Simulation summary

amorphous ternary oxide containing gallium and zinc in a mole ratio of 1 to 5, O atom (neighbours Zn at 1.82 Å (which has 4 O), Zn at 1.88 Å (4 O), Zn at 1.92 Å (4 O); 3.14 Å from the defect) at an O vacancy holding one H (charge +1; as H on metal; the missing O was bonded to 4 Zn; nearest metals Zn at 1.8 Å, Zn at 1.9 Å, Zn at 2.6 Å, Zn at 2.7 Å and Zn at 3.1 Å) by HSE06 ΔSCF on r2SCAN geometries (remark: not checked against measurements; a learned potential made the glass; without the cell's charged background, about 0.2 eV higher per unit of positive charge) → core-level O 1s binding-energy shift (relative to its element's mean in the defect-free film) -0.69 eV
α-cristobalite SiO2(101) with 4.9 single silanols per nm², O atom (in CHCuO2; bonded to C and Cu; one of 2 alike) of the adsorbed product of the step O-Cu(hfac)* + HCOOH → O-Cu(O2CH)* + Hhfac (earlier: Cu(hfac)2 binds at O-H and loses hfac as Hhfac), coverage 0.61 per nm² by r2SCAN ΔSCF on r2SCAN+rVV10 geometries (remark: not checked against measurements; the product may have lower forms) → core-level O 1s binding-energy shift (relative to O bonded to C in gaseous HCOOH) -1.00 eV, initial-state part of the O 1s shift (relative to O bonded to C in gaseous HCOOH) 0.85 eV, final-state (screening) part of the O 1s shift (relative to O bonded to C in gaseous HCOOH) -1.85 eV
amorphous In-Ga-Zn oxide (In:Ga:Zn = 2:1:3), O atom (neighbours In at 2.05 Å (which has 6 O), In at 2.07 Å (6 O), In at 2.29 Å (5 O), In at 2.50 Å (4 O); 3.19 Å from the defect) at an O vacancy holding one H (charge -1; as H on metal; the missing O was bonded to 2 In and 2 Zn; nearest metals In at 1.4 Å, In at 2.3 Å, Zn at 2.4 Å, Zn at 3.1 Å and Zn at 3.1 Å) by LAK ΔSCF on r2SCAN geometries (remark: not checked against measurements; a learned potential made the glass; it may ionize in a larger cell; metals trap two of the electrons, and in HSE06 such forms are almost never as stable as charge +1; without the cell's charged background, about 0.2 eV higher per unit of positive charge) → core-level O 1s binding-energy shift (relative to its element's mean in the defect-free film) -0.74 eV
Si(111):Cl with a single Cl on every topmost Si atom, O atom (bonded to 2 Si of the surface; one of 2 alike) of reacted RuO4 (split into ClO2Ru (with Cl from the slab, on Si) and 2 × O (on Si)), coverage 0.87 per nm² by PBEsol ΔSCF on r2SCAN+rVV10 geometries (remark: not checked against measurements; other products may be lower) → core-level O 1s binding-energy shift (relative to O bonded to Ru in gaseous RuO4) -2.72 eV
amorphous ternary oxide containing indium and gallium in a mole ratio of 1 to 2, O atom (of a hydroxyl; neighbours Ga at 1.81 Å (which has 4 O), Ga at 2.06 Å (4 O); H at 0.981 Å; 0.98 Å from the defect) at interstitial H (charge -1; as a hydroxyl; nearest metals Ga at 2.4 Å, Ga at 2.5 Å, Ga at 2.7 Å, Ga at 2.8 Å and In at 3.2 Å) by HSE06 ΔSCF on r2SCAN geometries (remark: a learned potential made the glass; it may ionize in a larger cell; metals trap two of the electrons, and in HSE06 such forms are almost never as stable as charge +1; without the cell's charged background, about 0.2 eV higher per unit of positive charge) → core-level O 1s binding-energy shift (relative to its element's mean in the defect-free film) 0.51 eV
amorphous In-Ga oxide (In:Ga = 2:1), O atom (neighbours In at 2.12 Å (which has 6 O), In at 2.15 Å (3 O), In at 2.19 Å (6 O); 3.67 Å from the defect) at an O vacancy (charge 0; the missing O was bonded to 4 In; nearest metals In at 1.8 Å, In at 2.1 Å, In at 2.3 Å, In at 2.7 Å and Ga at 3.7 Å) by LAK ΔSCF on r2SCAN geometries (remark: not checked against measurements; a learned potential made the glass) → core-level O 1s binding-energy shift (relative to its element's mean in the defect-free film) -0.40 eV
amorphous InGaZnO4 with an amorphous SiO2 overlayer (model #2), O atom (bonded to 1 Ga at 2.05 Å, 2 Zn at 2.05 to 2.13 Å and 1 In at 2.09 Å; 2.9 Å from the defect's centre; 6.2 Å into the amorphous InGaZnO4 from the interface) at an O vacancy with added F (charge +1; 3.5 Å into the amorphous InGaZnO4 from the interface) in a stack by r2SCAN ΔSCF on HSE06 geometries (remark: atoms' shifts narrowly missed their lab check; one small model of the interface) → core-level O 1s binding-energy shift (relative to the same atom without the defect) 0.54 eV
monoclinic HfO2 (P2_1/c), Zr_Hf–Ca_Hf, charge -2, atom: O with 1 Zr at 1.96 Å, 1 Hf at 2.05 Å and 1 Ca at 2.21 Å, 2.0 Å from the defect by r2SCAN ΔSCF (remark: such values missed their lab check) → core-level O 1s binding-energy shift (relative to the same site in the perfect crystal) -1.00 eV, core-level O 1s binding-energy shift (relative to the mean over O's sites in the perfect crystal) -1.24 eV, initial-state part of the O 1s shift (relative to the same site in the perfect crystal) -0.95 eV, final-state (screening) part of the O 1s shift (relative to the same site in the perfect crystal) -0.05 eV